Simulation summary

Crystal & Space group & Functional & Result \\
\hline
ZnCu$_4$Ca$_2$Si$_3$ & P$\bar{4}$m2, #115 & r2SCAN & bare conduction-electron plasma energy E$_p$ 5.63 eV; smallest principal value of unscreened ħω_p 5.46 eV; first (lowest) plasmon energy 14.66 eV; quasi-static Q$_{LSPR}$ (−ε$_1$/ε$_2$) at 633 nm 0.73; solar absorptance of an opaque sample 34 %; daylight transmittance of a 10 nm film 42 % \\
GaZn$_6$Ag$_5$ & Immm, #71 & r2SCAN & bare conduction-electron plasma energy E$_p$ 7.68 eV; smallest principal value of unscreened ħω_p 6.74 eV; first (lowest) plasmon energy 10.12 eV; quasi-static Q$_{LSPR}$ (−ε$_1$/ε$_2$) at 633 nm 0.97; solar absorptance of an opaque sample 20 %; daylight transmittance of a 10 nm film 19 % \\
Ti$_6$BAs$_2$ & P$\bar{6}$2m, #189 & r2SCAN & bare conduction-electron plasma energy E$_p$ 2.00 eV; smallest principal value of unscreened ħω_p 1.25 eV; first (lowest) plasmon energy 19.48 eV; quasi-static Q$_{LSPR}$ (−ε$_1$/ε$_2$) at 633 nm 0.12; solar absorptance of an opaque sample 45 %; daylight transmittance of a 10 nm film 28 % \\
Al$_2$Zr & P6$_3$/mmc, #194 & r2SCAN & bare conduction-electron plasma energy E$_p$ 1.82 eV; smallest principal value of unscreened ħω_p 1.72 eV; first (lowest) plasmon energy 16.47 eV; solar absorptance of an opaque sample 42 %; daylight transmittance of a 10 nm film 17 %; hyperbolic bandwidth 0.00 eV \\